Calculated properties

Al4Co6VMn (space group I4/mmm); PBEsol; net magnetic moment μ 0.52 μ_B/atom
beta-AgMgSb, (100) biaxial strain, ε = +2.25%; CHGNet 0.3.0 (machine-learned potential); lowest ω_opt(Γ) (< 0 if imaginary) 41.77 cm^-1
NbMnSc2O7 (space group Cm); PBEsol+SOC; theoretical energy gap 1.31 eV
ordered K0.5Na0.5CuTe0.25Se0.75 (space group Cm); HSE06; atomic volume 23.5 Å3/atom
Ni2W3 (space group C2/m); HSE06; theoretical energy gap 0.00 eV
Ru3LaB2 (space group P6/mmm); PBEsol; electronic density of states near the Fermi level (within about 0.2 eV) 0.659 states/eV per atom; direction-averaged ωp 4.550 eV; intraband plasma energy for polarisation parallel to the basal plane 4.191 eV; ωp ∥ c 5.196 eV; ρ × λ (directional average) 10.58 10⁻¹⁶ Ω m²; ρ0λ within the basal plane 11.80 10⁻¹⁶ Ω m²
SnIn2Cu2Sb (space group P-4m2); HISS; theoretical energy gap 0.00 eV
ordered In0.5Ga0.5As (space group Cm), (001) biaxial strain, ε = +0.75%; MACE-MPA-0 (machine-learned potential) (remark: without LO-TO splitting); highest optical phonon frequency at Γ 233 cm^-1
Pb2RuBaO6 (space group R-3), at the lattice parameters of CaRuPb2O6; OFR2; theoretical energy gap 0.00 eV
Zr4CdGa (space group I422); LDA; electronic density of states near the Fermi level (within about 0.2 eV) 1.142 states/eV per atom
ordered Sn0.5Ge0.4Si0.1 (space group Imm2), shear strain of +1.5% between the [001] and [100] directions; r2SCAN; mean nearest-neighbour (NN) spacing 2.611 angstrom; minimum first-shell coordination distance d_min of Sn 2.639 angstrom; longest Sn bond length in the first coordination shell 2.786 angstrom
AuPd5As (space group P4/mmm); HSE06 (remark: doubtful: it includes the strain energy of another functional's geometry); heat of formation -0.38 eV atom⁻¹
HfMoB2 (space group Amm2), on the lattice of TaMoB2; HSE03; electronic density of states near the Fermi level (within about 0.2 eV) 0.103 states/eV per atom
ordered Si2.5Ge0.5P4 (space group R-3m); optB86b-vdW (remark: doubtful: it includes the strain energy of another functional's geometry); heat of formation 0.05 eV atom⁻¹
GaAl3AsSb3 (space group R3m), +3% uniaxial strain along [1-100]; PET-OMat-S+D3(BJ) (machine-learned potential); lowest ω_opt(Γ) (< 0 if imaginary) 35.57 cm^-1
MgRb2CsBr5 (space group Immm), (100) biaxial strain, ε = +1.5%; mBEEF; theoretical energy gap 4.62 eV